First-principles data

We ran ωB97M-V//ωB97X-D3(BJ) on the gas-phase ion-pair formation e⁻ + NEt → CH3CHN⁺ (rearranged) + H⁻ + e⁻ (parent molecule: ethylnitrene) (remark: not checked against measurements) and found that its reaction threshold energy from thermochemistry at 0 K is 6.92 eV.
We ran PBE0-D3(BJ)//ωB97X-D3(BJ) on the electron-induced cleavage of a free AgCl(C2H4) molecule into neutral AgCl, the C2H4⁺ fragment ion and 2 outgoing electrons (remark: not checked against measurements) and found that its reaction threshold energy from thermochemistry at 0 K is 11.38 eV.
When the gas-phase dissociative ionization e⁻ + In(allyl)2 → In(allyl)⁺ + allyl + 2 e⁻ is calculated with PBE0-D3(BJ)//ωB97X-D3(BJ) (remark: not checked against measurements), the reaction threshold energy from thermochemistry at 0 K is 7.13 eV.
When the gas-phase dissociative electron attachment e⁻ + In(O)H → InH + O⁻ is calculated with B2GP-PLYP-D3(BJ)//ωB97X-D3(BJ) (remark: not checked against measurements), the reaction threshold energy from thermochemistry at 0 K is 2.06 eV.